- trigonal ScCo2ZnGe2 (space group P-3m1, no. 164): r2SCAN-L computed band-gap energy 0.00 eV
- monoclinic Zr2CoNi (space group P2_1/m, no. 11): r2SCAN+rVV10 N(E) within ~0.2 eV of EF 0.803 states/eV per atom
- Hf6ZrC3N4 (space group C2/m), neutral C vacancy (site 2 of 2), 42-atom cell: DFT (r2SCAN) N(E) within ~0.4 eV of EF 0.231 states/eV per atom
- rhombohedral BaRhCu2 (11-20) surface (space group R-3m, no. 166), slab thickness = 4.3 Å: DFT (PBEsol) computed band-gap energy 0.00 eV
- monoclinic Ge2TeS2 (space group Cc, no. 9): HISS+SOC computed largest Eg near the Fermi energy 2.429 eV, computed E_LUMO − E_HOMO 2.429 eV
- hexagonal AgIn3 (11-20) surface (space group P-6m2, no. 187), slab thickness = 4.8 Å: SCAN+rVV10 N(E) within ~0.2 eV of EF 0.460 states/eV per atom
- cubic AuAgSb (1 1 0) surface (space group F-43m, no. 216), slab thickness = 18.2 Å: DFT (r2SCAN) surface formation energy 0.52 J/m^2
- orthorhombic NiAu4Cu3 (space group Pmmm, no. 47): DFT (PBEsol) N(E) within ~0.4 eV of EF 0.490 states/eV per atom
- orthorhombic InGa2As2Sb (space group Imm2, no. 44): DFT (PBEsol) E_f -0.19 eV/atom
- β-copper(II) orthovanadate, Mn_Cu (site 1 of 2), 1 in every 6 substituted: hybrid DFT (HSE06) (remark: not the ground state) computed E_LUMO − E_HOMO 0.000 eV, total spin moment ms of the cell 8 μ_B, maximum local spin moment 3.750 μ_B
- monoclinic Hf4ZrS5Se5 (space group Cm, no. 8): r2SCAN+rVV10 hole effective mass (harmonic mean over directions) 0.314 m_0
- tetragonal In3GaP2As2 (space group P-4m2, no. 115), V_P⁰ (next to 2 Ga and 2 In), 32-atom supercell, elemental reference states: MACE-MPA-0 (machine-learned potential) E_form 2.07 eV
- HfSnS4 (space group C2/c), sheet, 1 layer: r2SCAN+D3(BJ) ionization potential 7.04 eV
- orthorhombic ZrTiW2Si8 (space group C222, no. 21), Zr_W⁰, periodic cell with 24 atoms: DFT (r2SCAN) avg. 1NN radial relaxation around the defect (+ outward, − inward) 0.021 Å, maximum change in position of a host atom 0.064 Å
- orthorhombic Ag2CuPS4 (space group Aem2, no. 39): PET-OMat-S+D3(BJ) (machine-learned potential) V/N 19.4 Å^3/atom
- monoclinic Y2Sc2AlN5 (space group C2/m, no. 12): PET-OMAD-S (machine-learned potential) softest optical mode frequency at q = 0 (negative if unstable) -121.8 cm^-1
- Au5Zn2Al2 (space group C2/m), (001) surface, 10.4 Å film: HSE12s N(E) within ~0.2 eV of EF 0.219 states/eV per atom
- alpha′-Ag3In (space group Pm-3m, no. 221), Al_In, 1 in every 8 substituted: DFT (r2SCAN) (remark: doubtful) N(E) within ~0.4 eV of EF 0.307 states/eV per atom
- tetragonal Rh2CoAl3 (space group P4/mmm, no. 123): vdW-DF2 computed band-gap energy 0.00 eV
- La2NSeF (space group C2/m), (010) surface, 8.1 Å film: hybrid DFT (HSE06) mean nearest-neighbor separation 2.399 Å, film thickness (nucleus to nucleus) 6.370 Å, minimum atomic pair distance r_min 2.142 Å
- L12 PtNi3, vanadium dopant on a nickel site, 1 in every 24 substituted: DFT (PBEsol) N(E) within ~0.4 eV of EF 1.521 states/eV per atom, spin polarisation near the Fermi level -39.03 %, maximum local spin moment 0.639 μ_B
- Ir2CoPt (space group R3m), (11-20) surface, 6.7 Å film: HISS (remark: doubtful: it includes the strain energy of another functional's geometry) surface formation energy 2.63 J/m^2
- AsP3, 2D slab: hybrid DFT (HSE06) lattice parameter a 3.323 Å, b-axis lattice constant 5.796 Å, thickness between the outermost atoms 1.330 Å
- monoclinic TiZr4In (space group P2/m, no. 10): DFT (PBEsol) ΘD (elastic) 278.3 K
- SnGe7C2 (space group I-4m2), (100) surface, 7.4 Å film: HISS N(E) within ~0.2 eV of EF 0.165 states/eV per atom
- tetragonal RbK2Mn2F7 (space group I4/mmm, no. 139), Ga_Mn, 1 in every 4 substituted: hybrid DFT (HSE06) (remark: not the ground state; doubtful) computed largest Eg near the Fermi energy 1.326 eV
- tetragonal Cu3In (1 0 0) surface (space group I4/mmm, no. 139), slab thickness = 7.6 Å: DFT (r2SCAN) computed band-gap energy 0.00 eV
- tetragonal SnSi2As4 (space group P-42m, no. 111), Bi_Sn, 1 in every 4 substituted: SCAN (remark: doubtful: it includes the strain energy of another functional's geometry) substitution energy 0.89 eV
- cubic Sc6Al2N (space group Fm-3m, no. 225), Ga_Al, 1 in every 8 substituted: r2SCAN+rVV10 N(E) within ~0.4 eV of EF 0.821 states/eV per atom
- tetragonal ordered Mg0.5Cd0.5S (space group P-4m2, no. 115): DFT (PBEsol) computed band-gap energy 2.03 eV
- monoclinic TlCuTiTe3 (0 1 0) surface (space group P2_1/m, no. 11), slab thickness = 7.8 Å: DFT (r2SCAN) electron affinity χ 4.22 eV
- Mg2ZrTi, (110) film, about 8 Å thick, with Zn for the outermost Mg: PBEsol+DMFT maximum dynamically screened moment of a d shell in the paramagnetic state 0.510 μ_B, largest equal-time local magnetic moment of any d shell 1.789 μ_B, quasi-particle mass in units of the bare band mass 1.174